Simulation summary

r2SCAN run on tetragonal Sr2Ni3IrGe4 (P-4m2) finished: N_4d(EF) of Sr in states/(eV·Sr atom) = 0.38, N_3d(EF) of Ni in states/(eV·Ni atom) = 0.49, N_5d(EF) of Ir in states/(eV·Ir atom) = 0.62, N_4s(EF) of Ge in states/(eV·Ge atom) = 0.031, N_4p(EF) of Ge in states/(eV·Ge atom) = 0.37
r2SCAN run on rhombohedral SrCuAl2 (R3m) finished: N_4d(EF) of Sr in states/(eV·Sr atom) = 0.51, N_3d(EF) of Cu in states/(eV·Cu atom) = 0.067, N_3p(EF) of Al in states/(eV·Al atom) = 0.37